Computed values

HSE06 hybrid DFT predicts that AlGaV2O8 in C2/m (remark: doubtful: it includes the strain energy of another functional's geometry) has an energy of mixing from GaVO4 and AlVO4 in the Cmcm structure of -0.559 meV/atom.